First-principles data

We ran DFT-PBEsol on the iridium bismuth oxide Ir2BiO6 (space group #162) (remark: not the ground state) and found that its magnetic moment per atom is 0.2 μB per atom.
When the (010) surface plane of manganese iron boride MnFeB2 (space group #38) (8.7 Å thick film) is calculated with DFT-HSE06, the density of electronic states g(E) within roughly 0.2 eV on either side of the Fermi level is 0.277 states/eV per atom, the electron spin polarization in an energy window around E_F is 8.98 % and the maximum local spin moment is 3.694 Bohr magnetons.